Calculated properties

self-trapped holes (a peroxide at charge +2) in amorphous Ga-Zn oxide (Ga:Zn = 1:2), on atoms within a few Å of a valence-band-top O site, original O–Zn bonds 1.94/1.95/1.99/2.04 Å, Fermi level at the conduction band minimum, vs the pristine film by HISS (remark: a learned potential made the glass; not checked against measurements, and a related check on crystals missed; one site in one model) → ΔE$_{f}$ (charge +2) 5.68 eV
near-interfacial O_i defect in an a-HfO$_{2}$/a-In$_{2}$O$_{3}$ stack, 1.1 Å into the amorphous In2O3 from interface 2, bonded to 2 In + 1 O at charge +2, bonded to 1 Hf + 3 In at charge -2, Fermi level at the VBM of amorphous In2O3, against O2 molecules by r²SCAN (remark: one site in one model; includes a wider rearrangement of the stack; the defect moves or rebonds away from this site; not converged with the cell's size; not checked against measurements) → ΔE$_{f}$, charge state 0 0.80 eV, ΔE$_{f}$, charge state -1 2.17 eV
CH$_{3}$O adsorbed on the Ru(10$\bar{1}$5) surface precovered with 8.9 × 10^14 O atoms/cm², surface cell area 1.35 nm² by RPBE//rev-vdW-DF2 (remark: the same calculation in rev-vdW-DF2 missed its lab check on clean surfaces; the layer rearranges into a higher form than its reference, and a lower one may exist; the search may have missed a lower arrangement of the layer) → ΔE$_{form}$ with CH$_{4}$, H$_{2}$O and H$_{2}$ gases as the energy reference 1.37 eV, change in E$_{ads}$ with respect to the pristine surface (positive = less strongly bound) 0.72 eV
AlH(CH$_{3}$) on Al/Ir-terminated IrAl(110) with 15.6 preadsorbed Ir atoms per nm², surface cell area 1.02 nm² by optB88-vdW//rev-vdW-DF2 (remark: the same calculation in rev-vdW-DF2 missed its lab check on clean surfaces; a bond is so stretched that an adsorbate may be little more than its pieces; an adsorbed state may be short-lived) → E$_{form}$ (ref. Al(s), CH$_{4}$(g)) -2.40 eV, change in E$_{ads}$ with respect to the pristine surface (positive = less strongly bound) -0.55 eV
ZrBr2 adsorbed on Al-terminated D023-ZrAl3(110) by optB88-vdW//rev-vdW-DF2 (remark: the same calculation in rev-vdW-DF2 missed its lab check) → formation energy with Zr(s), HBr(g) and H$_{2}$(g) as reference states -4.26 eV
CH$_{3}$N(CH$_{3}$)CH$_{2}$CH$_{2}$NCH$_{3}$ on Al-terminated Ni$_{2}$Al$_{3}$(10$\bar{1}$1) by optB88-vdW//rev-vdW-DF2 (remark: the same calculation in rev-vdW-DF2 missed its lab check) → ΔE$_{form}$ with CH$_{4}$, NH$_{3}$ and H$_{2}$ gases as the energy reference 2.62 eV
near-interfacial O_i defect in an a-HfO$_{2}$/a-InGaZnO$_{4}$ stack, 5.9 Å into the amorphous InGaZnO4 from interface 2, bonded to 1 In + 1 O + 1 Zn at charge 0, bonded to 1 Ga + 1 In + 1 Zn at charge -2, Fermi level at the VBM of amorphous InGaZnO4, against O2 molecules by HSE06 (remark: one site in one model; not checked against measurements) → ΔE$_{f}$, charge state 0 0.85 eV
oxygen at an interstitial site near the junction of orthorhombic-phase Hf$_{0.5}$Zr$_{0.5}$O$_{2}$(100) and amorphous SiO$_{2}$, 1.2 Å into the amorphous SiO2 from interface 1, bonded to 1 O + 1 Si at charge +2, bonded to 1 Hf + 1 Si at charge -2, Fermi level at the VBM of orthorhombic Hf0.5Zr0.5O2, against O2 molecules by HSE06 (remark: one site in one model; not checked against measurements) → ΔE$_{f}$, charge state 0 0.95 eV, ΔE$_{f}$, charge state -1 3.69 eV
SiIN(C(CH$_{3}$)(NCH$_{3}$))(CH$_{3}$) adsorbed on a cobalt/silicon-terminated CoSi$_{2}$(110) slab by optB88-vdW//rev-vdW-DF2 (remark: the same calculation in rev-vdW-DF2 missed its lab check) → formation energy with gas-phase CH$_{4}$, NH$_{3}$, SiH$_{4}$, HI and H$_{2}$ molecules as reference 1.31 eV
TiCpCl adsorbed on Si/Ti-terminated Ti5Si3(0001) by rev-vdW-DF2 (remark: this method missed its lab check; the program warned about an electronic state) → formation energy (reference phases: Ti(s), CH$_{4}$(g), HCl(g), H$_{2}$(g)) 1.00 eV
near-interface V_Al, Si$_{3}$N$_{4}$ on the polar faces of Al$_{0.25}$Ga$_{0.75}$N, 5.8 Å into the Al0.25Ga0.75N from interface 1, the metal face, (0001), of Al0.25Ga0.75N against Si3N4, at a site bonded to 4 N, Fermi level at the VBM of Al0.25Ga0.75N, against fcc Al by HISS (remark: one site in one model; the defect moves or rebonds away from this site; a hybrid's energy for a metal is a doubtful reference; not checked against measurements) → ΔE$_{f}$, charge state +4 5.48 eV, ΔE$_{f}$, charge state +3 6.00 eV, ΔE$_{f}$, charge state +2 7.76 eV, ΔE$_{f}$, charge state +1 9.13 eV
Hf(N(CH3)2)Cp(NH) adsorbed on Hf/N-terminated HfN(100) by rev-vdW-DF2 (remark: this method missed its lab check) → formation energy (reference phases: Hf(s), CH$_{4}$(g), NH$_{3}$(g), H$_{2}$(g)) 2.83 eV
acac adsorbed on Al/Cu-terminated η2-CuAl(001) (axes b < c < a), acac: acetylacetonate by RPBE//rev-vdW-DF2 (remark: the same calculation in rev-vdW-DF2 missed its lab check) → ΔE$_{form}$ with CH$_{4}$, H$_{2}$O and H$_{2}$ gases as the energy reference 4.68 eV
atomic H adsorbed on Ru/Si-terminated CsCl-type RuSi(110) precovered with 3.1 PF3 per nm², surface cell area 0.97 nm² by optB88-vdW//rev-vdW-DF2 (remark: the same calculation in rev-vdW-DF2 missed its lab check on clean surfaces) → H$_{2}$(g)-referenced formation energy -0.20 eV, change in E$_{ads}$ with respect to the pristine surface (positive = less strongly bound) -0.01 eV
CHCHO adsorbate on Ir(100) by r2SCAN+rVV10//rev-vdW-DF2 (remark: the same calculation in rev-vdW-DF2 missed its lab check) → ΔE$_{form}$ with CH$_{4}$, H$_{2}$O and H$_{2}$ gases as the energy reference 1.56 eV
Zr_Al defect near the interface between amorphous ZrO$_{2}$ and the amorphous Al$_{2}$O$_{3}$ beneath it, 5.0 Å into the amorphous Al2O3 from interface 1, at a site bonded to 5 O, Fermi level at the VBM of amorphous ZrO2, against hcp Zr and fcc Al by HISS (remark: one site in one model; a hybrid's energy for a metal is a doubtful reference; not checked against measurements) → ΔE$_{f}$, charge state +1 -5.34 eV
SiI2OH adsorbed on Si-terminated Mo5Si3(110) by RPBE//rev-vdW-DF2 (remark: the same calculation in rev-vdW-DF2 missed its lab check; some starts fell apart, so it may be short-lived) → ΔE$_{form}$ (ref. H$_{2}$O(g), SiH$_{4}$(g), HI(g), H$_{2}$(g)) -2.31 eV
a Si vacancy near the interface of SiO2 on relaxed Si0.5Ge0.5(001), 4.9 Å into the Si0.5Ge0.5 from interface 2, at a site bonded to 2 Ge + 2 Si, Fermi level at the VBM of Si0.5Ge0.5, against Si by HISS (remark: one site in one model; not converged with the cell's size; not checked against measurements) → ΔE$_{f}$, charge state +1 3.47 eV
interstitial oxygen close to the interface of amorphous Al$_{2}$O$_{3}$ with the (001) face of In$_{2}$O$_{3}$ in the bixbyite structure, 0.0 Å into the amorphous Al2O3 from interface 2, bonded to 1 Al + 1 In + 1 O at charge +2, bonded to 4 In at charge -2, Fermi level at the VBM of bixbyite In2O3, against O2 molecules by HSE06 (remark: one site in one model; not converged with the cell's size; not checked against measurements) → ΔE$_{f}$, charge state +2 -1.41 eV
interstitial O in amorphous InGaZnO4 of low density (4.75 g/cm³), at a site where it rests at charge 0 as a peroxide ion, with O bonded to Ga at 1.91 Å, Zn at 2.03 Å, and O bonded to Ga at 1.89 Å, Zn at 2.20 Å, Fermi level at the conduction band minimum, against ½O2 by HSE06 (relaxed in HSE06) (remark: a learned potential made the glass; not checked against measurements, and a related check on crystals missed; one site in one model; a lower form exists) → ΔE$_{f}$ (charge 0) 1.01 eV
NiCl/NiSi$_{2}$(111) (Si-terminated, Si precoverage 15.6 nm⁻²), surface cell area 1.15 nm² by RPBE//rev-vdW-DF2 (remark: the same calculation in rev-vdW-DF2 missed its lab check on clean surfaces; an adsorbed state may be short-lived) → formation energy with Ni(s), HCl(g) and H$_{2}$(g) as reference states -0.78 eV, change in E$_{ads}$ with respect to the pristine surface (positive = less strongly bound) 0.37 eV
interstitial H near the interfaces of Hf$_{0.5}$Zr$_{0.5}$O$_{2}$ over SiO$_{2}$ on Si(001), 1.3 Å into the amorphous SiO2 from interface 1, the upper (001) face of Si against SiO2, bonded to 1 Si at charge +1, bonded to 1 Si at charge -1, Fermi level at the VBM of Si, against H2 molecules by HISS (remark: one site in one model; its rebonding leaves an atom further out short of a bond; not checked against measurements) → ΔE$_{f}$, charge state 0 1.20 eV
missing O atom near the interface of a HfSiO$_{4}$ film on Si(001), 2.7 Å into the amorphous HfSiO4 from interface 1, the upper (001) face of Si against HfSiO4, at a site bonded to 2 Hf + 1 Si, Fermi level at the VBM of Si, against O2 molecules by r²SCAN (remark: one site in one model; includes a wider rearrangement of the stack; not checked against measurements) → ΔE$_{f}$, charge state +1 6.40 eV
SiCl3 adsorbed on Si-terminated Mo3Si(110) precovered with 11.8 O per nm², 1.35 nm² cell by optB88-vdW//rev-vdW-DF2 (remark: the same calculation in rev-vdW-DF2 missed its lab check on clean surfaces; the surface itself rearranges; the layer has a lower arrangement that the search missed) → ΔE$_{form}$ with HCl, SiH$_{4}$ and H$_{2}$ gases as the energy reference -3.26 eV
O_i in the interfacial region of GeO$_{2}$ on Ge(001), 5.2 Å into the amorphous GeO2 from interface 1, bonded to 1 Ge + 1 O at charge 0, bonded to 2 Ge at charge -2, Fermi level at the VBM of Ge, against O2 molecules by HISS (remark: one site in one model; the defect moves or rebonds away from this site; its depth differs with its charge; not checked against measurements) → ΔE$_{f}$, charge state -2 2.07 eV
F on O's site in amorphous Ga-Zn oxide (Ga:Zn = 1:1), at an O site originally bonded to Ga at 1.85 Å, Ga at 1.86 Å, Ga at 1.87 Å, Fermi level at the conduction band minimum, against ½F2 and ½O2 by HSE06 (relaxed in HSE06) (remark: a learned potential made the glass; not checked against measurements; one site in one model; the ion has left its site, so it's more like an interstitial near a neutral vacancy; includes a lasting rearrangement of the glass) → ΔE$_{f}$ (charge -1) 0.52 eV
an O vacancy near the interface of SiO2 on relaxed Si0.25Ge0.75(001), 1.5 Å into the amorphous SiO2 from interface 1, at a site bonded to 2 Si, Fermi level at the VBM of Si0.25Ge0.75, against O2 molecules by r²SCAN (remark: one site in one model; not checked against measurements) → ΔE$_{f}$, charge state +1 6.77 eV, ΔE$_{f}$, charge state 0 4.73 eV
O vacancy in the interfacial region between Al$_{2}$O$_{3}$ and the As-terminated In$_{0.5}$Ga$_{0.5}$As(001) substrate, 2.1 Å into the amorphous Al2O3 from interface 2, the lower As-terminated (001) face of In0.5Ga0.5As against Al2O3, at a site bonded to 3 Al, Fermi level at the VBM of In0.5Ga0.5As, against O2 molecules by r²SCAN (remark: one site in one model; not checked against measurements) → ΔE$_{f}$, charge state 0 6.02 eV
iridium monosilicide (#62), neutral point defect V$_{\mathrm{Ir}}$, Δμ$_{i}$ ≤ 0 and vacancy E$_{f}$ ≥ 0 as the only bounds on the rich limits, no limits from other compounds by optB86b-vdW on r2SCAN geometries (remark: not checked against measurements) → defect formation energy (Ir-rich) 1.65 eV, defect formation energy (Si-rich) 0.36 eV
atomic H coadsorbed with a pre-existing Cl adlayer (5.2 atoms nm⁻²) on Si-terminated TaSi$_{2}$(10$\bar{1}$2), surface cell area 1.53 nm² by r2SCAN+rVV10//rev-vdW-DF2 (remark: the same calculation in rev-vdW-DF2 missed its lab check on clean surfaces) → H$_{2}$(g)-referenced formation energy -0.29 eV, change in E$_{ads}$ with respect to the pristine surface (positive = less strongly bound) 0.17 eV
Al(CH$_{3}$)$_{2}$ on Al/Rh-terminated RhAl(110) with 15.8 preadsorbed Rh atoms per nm², surface cell area 1.01 nm² by optB88-vdW//rev-vdW-DF2 (remark: the same calculation in rev-vdW-DF2 missed its lab check on clean surfaces; an adsorbed state may be short-lived) → formation energy with Al(s), CH$_{4}$(g) and H$_{2}$(g) as reference states -0.80 eV, change in E$_{ads}$ with respect to the pristine surface (positive = less strongly bound) -0.60 eV
SiH$_{2}$I* on Si-terminated tetragonal MoSi$_{2}$(112) with Cl* preadsorbed at 8.1 nm⁻², surface cell area 1.24 nm² by rev-vdW-DF2 (remark: this method missed its lab check on clean surfaces; the surface itself rearranges; the layer rearranges into a lower form than its reference; the layer has a lower arrangement that the search missed; may include a further rebuilding of the surface) → ΔE$_{form}$ with SiH$_{4}$, HI and H$_{2}$ gases as the energy reference -0.36 eV, change in E$_{ads}$ with respect to the pristine surface (positive = less strongly bound) 1.36 eV